Simulation summary

We ran r2SCAN on r2SCAN+rVV10 geometries on a C atom (bonded to H and 2 C, and to 3 Mo of the surface) of intact adsorbed RuCp2 on bare Mo(110) (coverage 0.89 per nm²) (remark: partly dissociated, with a bond stretched by over 18%) and found that its Bader atomic charge q(C) in the electronic ground state is -0.38 e, its Bader charge on C in the core-hole state, including the charge of the hole is -1.20 e and its screening electrons gained by the adsorbate with the core hole (Bader count, which overstates charge transfer) is 0.84.
We ran r2SCAN on r2SCAN+rVV10 geometries on a C atom (bonded to 3 H and N; C-N 1.45 Å) of intact adsorbed Zr(NMe2)4 on OH-terminated m-ZrO2(-111) (4.5 bridging OH nm⁻²) (adsorbate coverage of 0.75 per nm²) (remark: a bond of the surface opens) and found that its Bader atomic charge q(C) in the electronic ground state is 0.36 e, its Bader charge on C in the core-hole state, including the charge of the hole is -0.74 e and its screening electrons gained by the adsorbate with the core hole (Bader count, which overstates charge transfer) is 0.18.
When a C atom (in C11H10Co2O5; bonded to O and Co; one of 5 alike) of the adsorbed product of the step CCTBA → CO* + C11H10Co2O5* (CCTBA dissociates at its Co-C bond) on clean α-Al2O3(0001) slab (adsorbate coverage of 0.73 per nm²) is calculated with r2SCAN on r2SCAN+rVV10 geometries (remark: the product may have lower forms; less sure, as electrons probably drifted into a level that the hole pulls down), the Bader charge on C in the core-hole state, including the charge of the hole is 0.31 e and the screening electrons gained by the adsorbate with the core hole (Bader count, which overstates charge transfer) is 0.17.
When a C atom (bonded to 3 C and O) of intact adsorbed tBuOH on bare CoSi2(111), ending in a Si-Co-Si trilayer (coverage 0.91 per nm²) is calculated with r2SCAN on r2SCAN+rVV10 geometries, the Bader atomic charge q(C) in the electronic ground state is 0.35 e, the Bader charge on C in the core-hole state, including the charge of the hole is -0.67 e and the screening electrons gained by the adsorbate with the core hole (Bader count, which overstates charge transfer) is 0.51.
When a C atom (in C6H14NSi; bonded to 3 H and C; one of 4 alike) of reacted SiH3(NiPr2) (split into C6H14NSi (on Ta) and 3 × H (on Ta)) on pristine Ta(110) (adsorbate coverage of 0.81 per nm²) is calculated with r2SCAN on r2SCAN+rVV10 geometries (remark: other products may be lower), the Bader atomic charge q(C) in the electronic ground state is 0.07 e and the difference between the highest and lowest initial-state C 1s shifts of like atoms is 0.09 eV.
We ran r2SCAN on r2SCAN+rVV10 geometries on a C atom (in a molecule with no bond to the surface; bonded to 3 H and Hf; one of 2 alike) of intact adsorbed HfCp2Me2 on low-cristobalite SiO2 (101) facet terminated by single silanols at 4.9/nm² (adsorbate coverage of 0.61 per nm²) and found that its Bader atomic charge q(C) in the electronic ground state is -0.47 e, its Bader charge on C in the core-hole state, including the charge of the hole is -1.21 e and its screening electrons gained by the adsorbate with the core hole (Bader count, which overstates charge transfer) is 0.04.
When a C atom (in CH3; bonded to 3 H, and to Zn of the surface) of reacted GaMe3 (split into C2H6Ga (on F and O) and CH3 (on Zn)) on fluorinated wurtzite-phase ZnO(10-10) carrying 11.9 F/nm² (adsorbate coverage of 0.75 per nm²) is calculated with r2SCAN on r2SCAN+rVV10 geometries (remark: the surface is metastable, as it has a lower form; other products may be lower), the Bader atomic charge q(C) in the electronic ground state is -0.31 e, the Bader charge on C in the core-hole state, including the charge of the hole is -1.19 e and the screening electrons gained by the adsorbate with the core hole (Bader count, which overstates charge transfer) is 0.46.
We ran r2SCAN on r2SCAN+rVV10 geometries on a C atom (in C6H18N3Zr; bonded to 3 H and N; one of 6 alike) of the adsorbed product of the step O-H* + Zr(NMe2)4 → O-Zr(NMe2)3* + HNMe2 on OH-covered β-Ga2O3(010) (terminal hydroxyl density 5.8 nm⁻², bridging hydroxyl density 5.8 nm⁻²) (adsorbate coverage of 0.73 per nm²) (remark: the product may have lower forms) and found that its Bader atomic charge q(C) in the electronic ground state is 0.40 e, its Bader charge on C in the core-hole state, including the charge of the hole is -0.75 e, its screening electrons gained by the adsorbate with the core hole (Bader count, which overstates charge transfer) is 0.16 and its difference between the highest and lowest initial-state C 1s shifts of like atoms is 0.57 eV.
We ran r2SCAN on r2SCAN+rVV10 geometries on a C atom (in C12H29N3Ta; bonded to N and 3 C) of the adsorbed product of the step O-H* + Ta(NtBu)(NEt2)3 → O-Ta(NtBu)(NEt2)2* + HNEt2 on a-HfO2 (6.7 OH/nm²) (adsorbate coverage of 0.84 per nm²) (remark: one small patch, and a learned potential made the glass; the product may have lower forms) and found that its Bader atomic charge q(C) in the electronic ground state is 0.50 e, its Bader charge on C in the core-hole state, including the charge of the hole is -0.63 e and its screening electrons gained by the adsorbate with the core hole (Bader count, which overstates charge transfer) is 0.10.
When a C atom (bonded to 3 H and C) of intact adsorbed acetic acid on pristine Cu(100) (adsorbate coverage of 0.99 per nm²) is calculated with r2SCAN on r2SCAN+rVV10 geometries, the Bader atomic charge q(C) in the electronic ground state is 0.00 e.
When a C atom (in C2H3O2; bonded to 2 O and C) of reacted acetic acid (split into C2H3O2 (on In) and H (on O)) on hydroxylated bixbyite In2O3(111) surface with 3.4 bridging OH groups per nm² (adsorbate coverage of 0.56 per nm²) is calculated with r2SCAN on r2SCAN+rVV10 geometries (remark: other products may be lower; less sure, as electrons probably drifted into a level that the hole pulls down), the Bader charge on C in the core-hole state, including the charge of the hole is 0.46 e and the screening electrons gained by the adsorbate with the core hole (Bader count, which overstates charge transfer) is 0.31.
When a Ni interstitial (Ni_i) in 4H-SiC (4H polytype, charge 0, atom: C with 4 Si at 1.82 to 1.97 Å and 1 Ni at 1.98 Å, 2.0 Å from the defect) is calculated with r²SCAN, the ground-state q_Bader(C) is -2.67 e and the change in C Bader charge relative to the perfect crystal is 0.10 e.